Simulation summary

We ran r²SCAN+SOC on the (10-10) surface of PdCa2 in P-62m, No. 189 (6.8 Å slab) and found that its ionisation energy is 2.72 eV.
When the (110) surface of Ga3N2P in Cmc2_1, No. 36 (10.2 Å slab) is calculated with HISS, the ionisation energy is 6.65 eV.
We ran r²SCAN+D3(BJ)+SOC on the (001) surface of SnGe2 in I41/amd (9.0 Å film, hydrogen-capped) and found that its ionisation energy is 4.68 eV.
We ran HSE on the point defect H_O (site 2 of 2) in a sheet of molybdenum(VI) dichloride dioxide (1-in-8 replacement) and found that its ionisation energy is 7.26 eV.
When the (101) surface of Y2Ba3O6 in I4/mmm, No. 139 (4.3 Å slab) is calculated with HSE, the ionisation energy is 4.68 eV.
When the (11-20) surface of ZnCsAs in P-6m2, No. 187 (6.3 Å slab) is calculated with PBEsol+D3, the ionisation energy is 3.19 eV.
When the (110) surface of ordered Si0.5Sn0.5 in Pnnm, No. 58 (hydrogen-terminated film, 9.8 Å thick) is calculated with LAK, the ionisation energy is 4.95 eV.
We ran HSE on the (100) surface of Na3AuO2 in P42/mnm (4.8 Å film) and found that its ionisation energy is 3.98 eV.
When the (10-10) surface of SnMnTl2Cl6 in R-3, No. 148 (8.6 Å slab) is calculated with GGA-PBEsol (remark: not the ground state), the ionisation energy is 5.59 eV.
We ran r²SCAN+rVV10 on a sheet of MgPbBr4 in P2/m (2 layers) and found that its ionisation energy is 6.85 eV.
We ran r²SCAN on the (001) surface of PbFCl-type NdSF (20.4 Å slab) and found that its ionisation energy is 6.67 eV.
We ran HSE on the (11-20) surface of MgHg3Te4 in R3m (6.9 Å film) and found that its ionisation energy is 5.49 eV.
We ran OFR2 on the (110) surface of OsSc4Cl4 in C2/c, No. 15 (15.9 Å slab) and found that its ionisation energy is 3.39 eV.
When the (100) surface of LiAgSO4 in I-4 (10.1 Å film) is calculated with GGA-PBEsol, the ionisation energy is 6.67 eV.
When the (100) surface of distorted perovskite strontium hafnium sulfide (10.6 Å slab) is calculated with r²SCAN, the ionisation energy is 6.28 eV.
We ran HSEsol on the (110) surface of PdAsO4 in I4_1md, No. 109 (9.2 Å slab) and found that its ionisation energy is 8.09 eV.
When the (010) surface of CuScBaTe3 in P2_1/m, No. 11 (8.5 Å slab) is calculated with GGA-PBEsol, the ionisation energy is 4.62 eV.
We ran rev-vdW-DF2 on a sheet of PdSeS in P3m1 (1 layer) (remark: doubtful) and found that its ionisation energy is 5.66 eV.
We ran GGA-PBEsol on the (010) surface of ordered In0.25Al0.75As0.75Sb0.25 in Cm, No. 8 (10.4 Å slab) and found that its ionisation energy is 5.15 eV.
We ran GGA-PBEsol on a (101) film of CdO (about 10 Å thick) and found that its ionisation energy is 5.77 eV.
When the (001) surface of ZnSrCl4 in I4_1/a, No. 88 (14.3 Å slab) is calculated with GGA-PBEsol, the ionisation energy is 7.56 eV.
When a sheet of 4H-AgI in P63mc (2 layers) is calculated with rVV10, the ionisation energy is 5.80 eV.
We ran rVV10 on a sheet of ZrW2O8 in P-3m1 (2 layers) and found that its ionisation energy is 9.02 eV.
We ran optPBE-vdW on the (11-20) surface of CoLaPoO6 in P312, No. 149 (5.2 Å slab) and found that its ionisation energy is 6.10 eV.